| Crystal | Space group | System | Theory | Result |
|---|---|---|---|---|
| α-Al2O3 | R-3c | Ca on Al's site next to interstitial H, charge +1, spin 1/2, about C1 symmetry | HSE06 | net spin on all the Al atoms -0.02 electrons; net spin on all the Ca atoms 0.02 electrons; net spin on all the H atoms 0.00 electrons; net spin on all the O atoms 1.00 electrons |
| 2H-aluminium nitride | - | nearest-neighbor Li_Al–Hᵢ pair, 0 charge state, S = 1/2, symmetry close to Cs | DD-PBE0 on HSE06 geometries | net spin on all the Al atoms 0.00 electrons; net spin on all the H atoms 0.00 electrons; net spin on all the Li atoms 0.04 electrons; net spin on all the N atoms 0.96 electrons |